Calculated properties

Crystal & System & Theory & Remark & Result \\
\hline
clean Cu(111) & reaction HfCl4 → HfCl3* + Cl* at a full inhibitor layer of butanoic acid (bound by nPrCOOH → C4H7O2* + ½ H2; 6.1 per nm²), less one molecule per cell,, 1.48 nm² cell & r2SCAN+rVV10 & the inhibitors move aside, over an unknown barrier & reacting Hf-Cl distance at the transition state 3.08 Å; reacting Hf-Cu distance at the transition state 2.99 Å; reacting Cl-Cu distance at the transition state 2.31 Å \\
SiO$_{2}$(101) (α-cristobalite, 4.9 surface Cl/nm²) & reaction MoOCl4 → MoOCl3* + Cl* (opening one of the surface's Si-O bonds), 1.63 nm² cell, gas at 10 Pa & transition-state theory on r2SCAN+rVV10 & this method missed its lab check on sticking probabilities; a lower path may exist; the product can fall back, so it assumes a further step that takes 1 s; with estimated vibrations & log10 of the net rate per site in s⁻¹, ignoring competing reactions (150 °C) -37.8; log10 of the net rate per site in s⁻¹, ignoring competing reactions (250 °C) -30.8; log10 of the net rate per site in s⁻¹, ignoring competing reactions (350 °C) -26.4; log10 of the net rate per site in s⁻¹, ignoring competing reactions (450 °C) -24.4 \\
pristine TiN(100) & reaction Mo(cht)(CO)3 → Mo(cht)(CO)2* + CO* (Mo(cht)(CO)3 = tricarbonyl(cycloheptatriene)molybdenum) at a full inhibitor layer of trimethoxy(propyl)silane (bound by Si(nPr)(OMe)3 → SiC5H13O2* + CH3O*; 1.7 per nm²), 1.78 nm² cell & optB88-vdW//r2SCAN+rVV10 & not checked against measurements & reaction energy (from the separated reactants to the adsorbed products) -0.03 eV \\
clean W(110) & reaction [C8H18O3P]* + MoCl5 → Cl* + [C8H18O3P]MoCl4* at a full inhibitor layer of octylphosphonic acid (bound by OctPO3H2 → PC8H18O3* + ½ H2; 5.4 per nm²), less one molecule per cell,, 1.48 nm² cell, gas at 10 Pa & transition-state theory on optB88-vdW//r2SCAN+rVV10 & not checked against measurements; from a constrained structure, not a true saddle; the adsorbed precursor is ionized, so this holds only at about one per cell; the reference layer relaxed to a lower form; with estimated vibrations & log10 of the rate constant of the reaction from the adsorbed state in s⁻¹ (400 °C) 11.2; log10 of the forward rate per site in s⁻¹, ignoring the reverse reaction (400 °C) 4.1 \\
clean Mo(110) & reaction MoF6 → MoF4* + F* + F* at a full inhibitor layer of aniline (bound by aniline → C6H6N* + ½ H2; 2.6 per nm²), less one molecule per cell,, 1.54 nm² cell & optB88-vdW//r2SCAN+rVV10 & not checked against measurements; from a constrained structure, not a true saddle & transition-state energy (relative to the separated reactants) -3.92 eV \\
non-crystalline HfO$_{2}$ with 6.7 surface OH groups per square nanometer & reaction C8H11O2Si* + H2O → C8H12O3Si + H* at a full inhibitor layer of trimethoxy(phenyl)silane (bound by SiPh(OMe)3 + H* → SiC8H11O2* + CH4O; 2.5 per nm²), 1.19 nm² cell & rev-vdW-DF2//r2SCAN+rVV10 & r2SCAN+rVV10 missed its lab check on layers' densities and losses; one patch of a glass that a learned potential made & reaction energy (from the separated reactants to the adsorbed products) 0.18 eV; reaction energy (from the separated reactants to the separated products) 1.12 eV; desorption energy of the gaseous product 0.94 eV \\
clean Pt(111) & HfCl4 adsorbed on a full inhibitor layer of butylphosphonic acid (bound by BuPO3H2 → PC4H10O3* + ½ H2; 4.8 per nm²), less one molecule per cell,, 1.67 nm² cell & rev-vdW-DF2//r2SCAN+rVV10 & not checked against measurements; includes a rearrangement of the surface; the reference layer relaxed to a lower form & molecular adsorption energy (negative if bound) -2.00 eV \\
uncovered t-W$_{2}$N(001), β-Mo$_{2}$N prototype & reaction Ru(EtCp)2 → C14H17Ru* + H* (by C-H scission, on the surface's metal atoms; Ru(EtCp)2 = bis(ethylcyclopentadienyl)ruthenium), 1.46 nm² cell & r2SCAN+rVV10 & not checked against measurements; its electronic state is in doubt; the slab has a lower form & reaction energy (from the separated reactants to the adsorbed products, with the surface annealed) -4.94 eV \\